Computed values

1. TaHfN2 (P-3m1), (10-10) slab, film thickness 5.2 Å: r2SCAN meta-GGA work function 4.26 eV
2. Ag3Au4La2, thin (001)-oriented layer, about 7 Å thick, orientation given in the ordered crystal's axes, with platinum in place of the outermost gold: DFT (PBEsol) work function 4.01 eV
3. Ni2MgH3 (Cmce), (1 1 0) slab, film thickness 6.0 Å: r2SCAN meta-GGA work function 4.01 eV
4. CaRh2GeP (I4mm), (100) surface, 10.1 Å film: r2SCAN meta-GGA work function 4.02 eV
5. Cu4Au5Mg (P4/mmm), (1 0 1) slab, film thickness 12.4 Å: r2SCAN+SOC work function 4.50 eV
6. Mg2La8In (C2/m), (001) surface, 22.8 Å film: SOGGA work function 2.99 eV
7. LaSb2 (P21/c), (0 1 0) slab, film thickness 7.3 Å: HSE06 hybrid DFT (remark: doubtful) work function 3.62 eV
8. Al2IrTi (I-4m2), (1 0 0) slab, film thickness 5.8 Å: HSE06 hybrid DFT work function 4.28 eV
9. Cu4Co3 (I4mm), (1 0 0) slab, film thickness 5.0 Å: DFT (PBEsol) (remark: doubtful: the cells may differ in a second way, such as a distortion that only some of them made, so their differences needn't come from the stated change) work function 4.65 eV
10. Pt8Nb (I4/mmm), (0 0 1) slab, film thickness 3.9 Å: DFT (PBEsol) work function 5.60 eV
11. Ga2Zn2Pt2Mg (R-3m), (11-20) slab, film thickness 6.5 Å: BEEF-vdW work function 4.55 eV
12. AuNi, thin (001)-oriented layer, thickness ≈ 14 Å: DFT (PBEsol) work function 5.09 eV
13. SnAgMg (F-43m), (1 1 0) slab, film thickness 4.6 Å: r2SCAN meta-GGA work function 4.22 eV
14. BiPt2Y2 (P4/mbm), (1 0 0) slab, film thickness 15.8 Å: r2SCAN+SOC work function 3.29 eV
15. Zn2Ag3Sc (P63/mmc), (10-10) slab, film thickness 7.7 Å: r2SCAN+D3(BJ)-ATM work function 4.22 eV
16. GaB2P2Sb (P3m1), (11-20) slab, film thickness 5.4 Å: DFT-LDA work function 5.21 eV